Simulation summary

| Crystal | Symmetry | System | Functional | Result |
|---|---|---|---|---|
| Cu2InAlO4 | R-3m | +3% uniaxial strain along [0001] | GGA-PBEsol | energy relative to the unstrained cell 11.53 meV/atom |
| monoclinic TaNbP4 | Cm | uniaxially strained by +0.75% along [100] | GGA-PBE | energy relative to the unstrained cell 0.928 meV/atom; uniaxial stress, positive in tension 2.526 GPa |
| monoclinic SnSi2O6 | C2 | [001], [010] shear strain component = +1.8% | PET-OMAD-S (machine-learned potential) | energy relative to the unstrained cell 0.363 meV/atom; shear stress 0.430 GPa |
| orthorhombic TlGaPAs | Pmm2 | uniaxially strained by +2% along [001] | GGA-PBEsol | energy relative to the unstrained cell 1.822 meV/atom; uniaxial stress, positive in tension 1.236 GPa |
| trigonal In2Ga3YN6 | P3m1 | (0001) plane strained biaxially by -0.75% | GGA-PBEsol | energy relative to the unstrained cell 1.377 meV/atom; mean in-plane stress, positive in tension -2.023 GPa |
| Pd3AuCu4 | Pmm2 | -2% uniaxial strain along [001] | EAM (force field) | energy relative to the unstrained cell 1.998 meV/atom; uniaxial stress, positive in tension -2.421 GPa |
| wurtzite InN | P63mc | +0.75% uniaxial strain along [1-100] | r²SCAN | energy relative to the unstrained cell 0.388 meV/atom; uniaxial stress, positive in tension 1.191 GPa |
| MoS2 | - | sheet, -0.8% biaxial strain in its plane | GGA-PBEsol | energy relative to the unstrained cell 2.275 meV/atom; mean in-plane stress, positive in tension -1.431 N/m |
| rhombohedral BAlNP | R3m | (0001) plane strained biaxially by +2% | SevenNet-l3i5 (machine-learned potential) | energy relative to the unstrained cell 9.289 meV/atom; mean in-plane stress, positive in tension 6.271 GPa |
| monoclinic Cd4ZnTe5 | Cm | (001) plane strained biaxially by -1% | MACE-MPA-0 (machine-learned potential) | energy relative to the unstrained cell 1.017 meV/atom; mean in-plane stress, positive in tension -0.465 GPa |
| tetragonal YSc2InN4 | I-4m2 | (001) plane strained biaxially by +1.5% | r2SCAN+D3(BJ) | energy relative to the unstrained cell 6.323 meV/atom; mean in-plane stress, positive in tension 5.246 GPa |
| zinc-blende gallium nitride | - | uniaxial [001] strain of +2.25%, laterally clamped | MACE-MPA-0 (machine-learned potential) | energy relative to the unstrained cell 4.168 meV/atom; uniaxial stress, positive in tension 5.134 GPa |
| alpha-quartz silica | - | (0001) plane strained biaxially by +2.4% | PET-OMat-S (machine-learned potential) | energy relative to the unstrained cell 4.158 meV/atom; mean in-plane stress, positive in tension 2.005 GPa |
| tetragonal Co2HfSi2 | I4/mmm | uniaxially strained by +0.8% along [001] | PET-OMAD-S (machine-learned potential) | energy relative to the unstrained cell 0.631 meV/atom; uniaxial stress, positive in tension 1.924 GPa |
| monoclinic SnCSi2O8 | C2 | (010) plane strained biaxially by +1.5% | CHGNet 0.3.0 (machine-learned potential) | energy relative to the unstrained cell 1.015 meV/atom; mean in-plane stress, positive in tension 0.860 GPa |
| monoclinic Mg4ZrSnO8 | P2/m | (001) biaxial strain, ε_∥ = +4.5%, ε_⊥ = 0 | rigid-ion Morse (force field) | energy relative to the unstrained cell 32.90 meV/atom; mean in-plane stress, positive in tension 8.306 GPa |